M-type LuTaO4 in C2/c, Re substituting for Lu, 12.5% Re by HSE06 => calculated width of the largest electronic gap close to E<sub>F</sub> 2.353 eV, calculated gap between the highest occupied and lowest unoccupied levels 1.703 eV, net μ<sub>spin</sub> per cell 2 μ_B
MnNi<sub>6</sub>Zn in P4/mmm, neutral V<sub>Ni</sub> center (site 1 of 2), 32-atom cell, from the pure elements by MACE-MPA-0 (machine-learned potential) => E<sub>form</sub> 1.5 eV